According to RPBE//r2SCAN+rVV10, the etch step (*O)SiF3 + SF4(g) → *OSF3 + SiF4(g) (SF4 breaking the last Si-O back bond; once the site has reacted with 2 HF) on noncrystalline SiO₂ surface with 4.1 OH per 100 Å² (Si site, reactant r(Si-F) = 1.56, 1.57, 1.57 Å and r(Si-O) = 1.60 Å, rupture of the 1.60 Å bond, A_cell = 1.45 nm²) (remark: r2SCAN+rVV10 missed its lab check on barriers; one patch of a glass that a learned potential made; one site of one small amorphous model; the surface is metastable, as it has a lower form) has an energy barrier for the back reaction from the adsorbed product complex of 0.48 eV.